With r²SCAN, we obtain for P4Tc (#61) a mass density of 4.68 g cm⁻³, a formation energy ΔEcp relative to the most competing phases of -70 meV/atom and a cohesive energy of 4.45 eV/atom. In the lab, it shows a density of 4.75 g/cm³ (r (orthorhombic), 298 K, X-ray density).
Calculations on Mn2NaO4Rb (#59) with r2SCAN+rVV10 yield a mass density of 4.72 g cm⁻³ and a cohesive energy of 4.54 eV/atom.
Calculations on KP2S6Sb (#4) with PBE yield a mass density of 2.56 g cm⁻³, a formation energy ΔEcp relative to the most competing phases of -17 meV/atom and a cohesive energy of 3.38 eV/atom.
Calculations on Ca2Fe4O11Sr2 (#5) with r2SCAN+U yield a mass density of 4.81 g cm⁻³ and a formation energy ΔEcp relative to the most competing phases of 57 meV/atom.